formula; case; theory; remark; thermochemical threshold energy at 0 K [eV]
gas-phase dissociative electron attachment e⁻ + CoCp(C2H4)2 → Co(C2H4)2⁻ + Cp; -; ωB97M-V//ωB97X-D3(BJ); "not checked against measurements; the double hybrid and the other functionals disagree"; 2.47
dissociative ionization of gaseous ZrCl4(AsH3) to ZrCl4⁺ + AsH3 + 2e⁻ by electron impact; -; ωB97M-V//ωB97X-D3(BJ); not checked against measurements; 11.58
the gas-phase dissociative electron attachment e⁻ + TaS → Ta⁻ + S; -; ωB97M-V//ωB97X-D3(BJ); "not checked against measurements; includes a large, rough spin-orbit shift; a ground state's spin is unsure; an atom's spin-orbit lowering may be too small"; 5.45
the gas-phase dissociative ionization e⁻ + InH2I → InHI⁺ + H + 2 e⁻; -; PBE0-D3(BJ)//ωB97X-D3(BJ); not checked against measurements; 9.82
the gas-phase dissociative electron attachment e⁻ + C2F3Cl → CFCl⁻ + CF2; parent molecule: chlorotrifluoroethylene; B2GP-PLYP-D3(BJ)//ωB97X-D3(BJ); not checked against measurements; 2.52
polar dissociation of an isolated GaCl(PH3) molecule to Ga(PH3)⁺ and Cl⁻ by electron impact; -; CCSD(T)//ωB97X-D3(BJ); not checked against measurements; 6.49
gas-phase dissociative ionization e⁻ + HfCl3(OPh) → HfCl2(OPh)⁺ + Cl + 2 e⁻; -; PBE0-D3(BJ)//ωB97X-D3(BJ); not checked against measurements; 12.33
gas-phase dissociative ionization e⁻ + SiMe3(NMe2) → SiMe3 + NMe2⁺ + 2 e⁻; -; PBE0-D3(BJ)//ωB97X-D3(BJ); "not checked against measurements; a ground state's spin is unsure; the ion is taken intact, though it has a lower isomer"; 12.52
gas-phase DEA pathway of Mg(SiH3)2 with Mg(SiH3)⁻ as the ionic fragment and SiH3 as the neutral fragment; -; B2GP-PLYP-D3(BJ)//ωB97X-D3(BJ); not checked against measurements; 1.29
gas-phase dissociative electron attachment e⁻ + GaMe2(SH) → GaMe2⁻ + SH; -; r²SCAN-D4//ωB97X-D3(BJ); not checked against measurements; 2.86
gas-phase dissociative electron attachment e⁻ + Si(OH)3(OEt) → Si(OH)2(OEt) + OH⁻; -; ωB97M-V//ωB97X-D3(BJ); not checked against measurements; 4.22
gas-phase dissociative ionization e⁻ + InCl2(dmp) → InCl2 + dmp⁺ (rearranged) + 2 e⁻; dmp: 3-dimethylaminopropyl; ωB97M-V//ωB97X-D3(BJ); not checked against measurements; 8.52
dissociative (e,2e) reaction of gas-phase GeF3 leading to neutral GeF2 and the F⁺ ion; -; ωB97M-V//ωB97X-D3(BJ); not checked against measurements; 20.20
the gas-phase dissociative ionization e⁻ + Ga(dmae) → Ga + dmae⁺ (rearranged) + 2 e⁻; dmae: 2-dimethylaminoethoxo; B2GP-PLYP-D3(BJ)//ωB97X-D3(BJ); not checked against measurements; 9.34
the gas-phase dissociative electron attachment e⁻ + SeCl(OiPr) → Se(OiPr) + Cl⁻; -; CCSD(T)//ωB97X-D3(BJ); not checked against measurements; -0.91
gas-phase dissociative electron attachment e⁻ + Mg(OH)(OMe) → Mg(OMe)⁻ + OH; -; CCSD(T)//ωB97X-D3(BJ); not checked against measurements; 3.51